Simulation summary

DFT-PBE run on orthorhombic FeMnNiPt in #47 (remark: not the ground state) finished: DOS within ~0.2 eV of EF = 1.130 states/eV per atom, Fermi-surface average of vF = 2.854 10⁵ m/s, spin polarisation of the electronic states near the Fermi level = 25.09 %, largest local spin magnetic moment μ_spin = 2.720 Bohr magnetons
DFT-PBE run on rhombohedral AlNi in #166 finished: DOS within ~0.2 eV of EF = 0.392 states/eV per atom, Fermi-surface average of vF = 6.418 10⁵ m/s
DFT-PBEsol run on monoclinic Li4Mg in #12, (001) plane strained biaxially by +1.5% finished: DOS within ~0.2 eV of EF = 0.504 states/eV per atom, E_strain = 0.683 meV atom⁻¹, average of the two in-plane principal stresses (tension taken as positive) = 0.553 GPa
DFT-PBEsol run on CoPtSi4 in P4/mmm finished: DOS within ~0.2 eV of EF = 0.208 states/eV per atom
r2SCAN+rVV10 run on tetragonal CuO2Pb in #99 (remark: doubtful) finished: DOS within ~0.2 eV of EF = 0.221 states/eV per atom
DFT-PBEsol run on rhombohedral CrNSiTi in #160, +2% equibiaxial strain in (0001), other strain components zero finished: DOS within ~0.2 eV of EF = 0.895 states/eV per atom, Fermi-surface average of vF = 2.187 10⁵ m/s, spin polarisation of the electronic states near the Fermi level = 4.98 %, largest local spin magnetic moment μ_spin = 0.679 Bohr magnetons, E_strain = 9.604 meV atom⁻¹, average of the two in-plane principal stresses (tension taken as positive) = 7.131 GPa
DFT-PBEsol run on monoclinic AgCo2Cu3 in #6 finished: DOS within ~0.2 eV of EF = 0.814 states/eV per atom, spin polarisation of the electronic states near the Fermi level = -58.68 %, largest local spin magnetic moment μ_spin = 1.606 Bohr magnetons
DFT-r2SCAN run on tetragonal Hf2Ni in #140 finished: DOS within ~0.2 eV of EF = 0.832 states/eV per atom
DFT-r2SCAN run on orthorhombic NbW in #65 finished: DOS within ~0.2 eV of EF = 0.644 states/eV per atom, Fermi-surface average of vF = 7.266 10⁵ m/s, modulus of rigidity (Hill average) = 72.11 GPa, VRH-averaged elastic modulus E = 196.9 GPa
AM05 run on tetragonal Al4Ni3Rh in #123 finished: DOS within ~0.2 eV of EF = 0.341 states/eV per atom
DFT-PBEsol run on rhombohedral Co3CuNi in #160, uniaxial strain ε = +0.8% along [0001] finished: DOS within ~0.2 eV of EF = 0.902 states/eV per atom, spin polarisation of the electronic states near the Fermi level = -65.16 %, largest local spin magnetic moment μ_spin = 1.708 Bohr magnetons, E_strain = 0.535 meV atom⁻¹
DFT-PBE run on monoclinic MoReS2Se2 in #8, (100) plane strained biaxially by +0.8% finished: DOS within ~0.2 eV of EF = 0.442 states/eV per atom